We ran r²SCAN on CuMoO3 (P-1) and found that its mass per unit volume is 5.36 g/cm^3, its decomposition energy (negative if stable) is 53 meV per atom, its atomisation energy per atom is 5.22 eV atom⁻¹ and its DOS(EF) is 0.16 per eV per atom.